First-principles data

r2SCAN meta-GGA gives the Cl-doped Σ7 (321)[-111] symmetric tilt grain boundary of fcc Cu (dopant on Cu site, 1.05 dopant atoms/nm²) a smallest distance between an chlorine atom and any copper atom of 2.38 Å, a Cl solute Bader net charge of -0.59 e and a dilation normal to the GB plane relative to the clean GB of 0.06 Å.